When an O atom (bonded to 2 In and 1 Zn; 1.83 Å from the defect) at an O vacancy holding one H (charge +1; as H on metal; the missing O was bonded to 3 In and 1 Zn; nearest metals In at 1.8 Å, In at 2.5 Å, In at 2.8 Å, In at 2.9 Å and Zn at 3.0 Å) in InGaZnO₄ (amorphous, low density, 5.53 g/cm³) is calculated with HSE06 on r2SCAN geometries (remark: such values missed their lab check; a learned potential made the glass), the quadrupole coupling C_Q of ¹⁷O is 5.13 MHz.